Calculated properties

We ran PBEsol on the band of the symmetric C-H stretch of CH3 bonded to N (4 modes per cell) at the reacting site after the step O-SiMe3* + SiH(NMe2)3 → O-SiH(NMe2)2* + SiMe3(NMe2) (earlier: SiMe3(NMe2) binds at O-H and loses NMe2 as HNMe2) on (101) surface of α-cristobalite SiO2 with 4.9 Q³ silanols/nm² (lateral cell size 1.6 nm²) (remark: such values missed their lab check in r2SCAN+rVV10; the product may have lower forms) and found that its harmonic vibrational frequency (intensity-weighted average) is 2900 cm-1.